First-principles data

At the ωB97M-V//ωB97X-D3(BJ) level, the gas-phase dissociation SnH2(NMe3)⁺ → SnH2⁺ (as loosely held pieces) + NMe3 (remark: not checked against measurements) shows a dissociation energy at 0 K of 1.75 eV.

According to rev-vdW-DF2, A15 Mo3Al (space group Pm-3n) has a volume of 15.2 Å³/atom.

At the HSE level, interstitial H paired with substitutional Au (H_{i}–Au_{Si}) in diamond cubic Si (space group Fd-3m) (charge 0, spin 1, about Cs symmetry, nucleus: H with 1 Si at 1.69 Å and 1 Au at 1.71 Å, part of the defect, 1.71 Å from the atom with the most spin) (remark: the ground state is unsure) shows an isotropic ¹H hyperfine coupling a of -15.0 MHz, an axial ¹H hyperfine coupling b (A∥ = a + 2b) of 1.39 MHz, a net spin on the atom (in its Voronoi cell) of 0.051 electrons, a net s spin on the atom (in its PAW sphere) of -0.007 electrons and a net p spin on the atom (in its PAW sphere) of 0.002 electrons.

At the r²SCAN level, an In atom (neighbours O at 2.09, 2.09, 2.13, 2.14 and 2.21 Å; nearest metal Ga at 3.04 Å; 5.07 Å from the defect) at an O vacancy (charge +1; the missing O was bonded to 3 In and 1 Zn; nearest metals In at 2.1 Å, Zn at 2.2 Å, In at 2.6 Å, In at 3.1 Å and In at 3.3 Å) in a-InGaZnO4 obtained at a quenching rate of 3 K ps⁻¹ (remark: a learned potential made the glass; it may ionize in a larger cell; this form is never the stable one in HSE06) shows a net s spin on the atom (in its PAW sphere) of 0.010 electrons, a net p spin on the atom (in its PAW sphere) of 0.002 electrons and a net d spin on the atom (in its PAW sphere) of 0.001 electrons.

According to r²SCAN ΔSCF on HSE06 geometries, an O atom (bonded to 1 Si at 1.62 Å and 3 La at 2.52 to 2.87 Å; 0.3 Å into the amorphous La2O3 from the interface) in a stack of amorphous La2O3 on amorphous SiO2 (remark: atoms' shifts narrowly missed their lab check; one small model of the interface) has a core-level O 1s binding-energy shift (relative to the mean line inside the amorphous La2O3) of 2.13 eV.

At the r²SCAN-D4//ωB97X-D3(BJ) level, the gas-phase ion-pair formation e⁻ + TeH(NHMe) → TeH⁻ + NHMe⁺ (rearranged) + e⁻ (remark: not checked against measurements) shows a thermochemical threshold energy at 0 K of 5.89 eV.

At the scalar-relativistic r²SCAN level, the F–V pair (neutral atoms, isolated) (lowest electronic state found, classical scattering by the repulsive part of the potential, F striking V at rest, by laboratory energy) (remark: not checked against measurements) shows a nuclear stopping cross section (at 137 eV) of 117 eV Å², a nuclear stopping cross section (at 412 eV) of 203 eV Å², a nuclear stopping cross section (at 1373 eV) of 335 eV Å² and a nuclear stopping cross section (at 4119 eV) of 424 eV Å².

According to HSE06-D3(BJ)//r²SCAN+rVV10, the reaction pyridine → C5H4N* + H* (by C-H scission) on amorphous MoO3 with 4.1 OH/nm² (model of the native oxide on Mo) (1.46 nm² cell) (remark: not checked against measurements; one patch of a glass that a learned potential made) has a reaction energy (from the separated reactants to the adsorbed products) of -1.47 eV.

According to rev-vdW-DF2, the reaction Al(CH3CH(CH2)CH3)3(g) + CoCp(CO)2(g) → CoAl(s) + CpH(g) + CH3CH(CH3)CH3(g) + 2 CH3C(CH2)CH3(g) + 2 CO(g) (remark: this method missed its lab check, putting depositions too far uphill) has an electronic reaction energy of 1.22 eV, a reaction free energy with each gas at 1 bar (200 °C) of -1.84 eV, a reaction free energy with each gas at 1 bar (300 °C) of -2.43 eV and a reaction free energy with each gas at 1 bar (400 °C) of -3.00 eV.

At the HSE06 on r²SCAN geometries level, an In atom (bonded to 6 O at 2.08 to 2.35 Å) in amorphous In-Ga mixed oxide with a molar In-to-Ga ratio of 1:5 (defect-free, quenched sample 1) (remark: such values missed their lab check, which had only other elements; a learned potential made the glass) shows a quadrupole coupling C_Q of ¹¹⁵In of 169 MHz.

According to r²SCAN ΔSCF on r²SCAN+rVV10 geometries, a surface Ni atom (bonded to 5 Si, and to Al of the adsorbate; 0.1 Å below the adsorbate-free surface's top heavy atom) beside intact adsorbed AlEt3 on clean NiSi(010) slab (Miller indices referred to the Pnma cell with b shortest) (coverage 0.89 per nm²) (remark: its lab check passed, but had no case like this; the thin slab distorts; the surface is metastable, as it has a lower form; at best metastable, as a reacted form is lower) has a core-level Ni 2p3/2 binding-energy shift (relative to the substrate's own line) of -0.56 eV, an initial-state part of the Ni 2p3/2 shift (relative to the substrate's own line) of -0.58 eV and a final-state (screening) part of the Ni 2p3/2 shift (relative to the substrate's own line) of 0.02 eV.

At the r²SCAN level, Ru-for-W substitution in amorphous W36Si14N50 (mean over sites) (remark: not checked against measurements; a learned potential made the glass; the glass settled further at some sites) shows a substitution energy (against bulk Ru and bulk W) of -0.01 eV.